Computed values

At the PET-OMAD-S (machine-learned potential) level, a neutral N monovacancy in TiMoCN [No. 143] (supercell size: 36 atoms, reference: pure elements) shows a formation energy E_f of 2.0 eV.

At the PET-OMAD-S (machine-learned potential) level, a neutral Mg monovacancy in MgLa2InN [No. 123] (supercell size: 30 atoms, reference: pure elements) shows a formation energy E_f of 1.1 eV.

According to DFT-r2SCAN, a neutral C interstitial in MnPd3 [P63/mmc] (24-atom cell, Pd-rich) has a formation energy E_f of 1.2 eV.

At the DFT-HSE06 level, a neutral Ba-on-In antisite (site 3 of 3) in BaAg6In6 [C2/m] (26-atom cell, from the pure elements) (remark: doubtful: it includes the strain energy of another functional's geometry) shows a formation energy E_f of 1.1 eV.